DFT (PBEsol) predicts that Fe₆SnGe (space group No. 123) has an enthalpy of formation of -0.02 eV atom⁻¹.

r2SCAN+SOC gives WMo (space group No. 131) a density of states within about 0.2 eV of the Fermi energy of 0.420 states/eV per atom.

DFT (PBEsol) predicts that Al₃N₂P (space group No. 156) (+4.5% shear strain between [0001] and [11-20]) (remark: without LO-TO splitting) has a highest phonon wavenumber at q = 0 (without LO–TO splitting) of 745 cm-1.

r2SCAN meta-GGA gives WMo₈ (space group No. 139) (+3.6% biaxial strain in the (100) plane, other dimensions held) a lowest zone-center optical phonon frequency (negative if imaginary) of 107.2 cm-1.

GFN1-xTB (tight binding) gives In2AlP2As (space group I-4m2) (remark: without LO-TO splitting) a highest phonon wavenumber at q = 0 (without LO–TO splitting) of 364 cm-1.

r2SCAN+rVV10 gives OsC₄O₄ (space group No. 72) an enthalpy of formation of -0.72 eV atom⁻¹.

DFT (PBEsol) predicts that AgNi₂Ga (space group No. 123) (on the lattice of PdNi2Ga) has a density of states within about 0.2 eV of the Fermi energy of 0.356 states/eV per atom, an avg. Fermi velocity vF of 3.139 10⁵ m/s and a largest local spin magnetic moment μ_spin of 0.000 μB.

PET-OMat-S (machine-learned potential) predicts that Ga2Al2P3Sb (space group C2) (at 3 GPa) (remark: without LO-TO splitting) has a highest phonon wavenumber at q = 0 (without LO–TO splitting) of 444 cm-1.

r2SCAN meta-GGA gives Pb₃MgZnTe₅ (space group No. 160) an enthalpy of formation of -0.52 eV atom⁻¹.

DFT-LDA gives Al2AsSb (space group Pmn21) (remark: doubtful: it includes the strain energy of another functional's geometry) an enthalpy of formation of -0.27 eV atom⁻¹.

MACE-MPA-0 (machine-learned potential) gives Y2AgGa (space group Amm2) an enthalpy of formation of -0.46 eV atom⁻¹.

HSE06 hybrid DFT gives MgRhN (space group No. 123) an atomic volume of 12.2 Å³ per atom.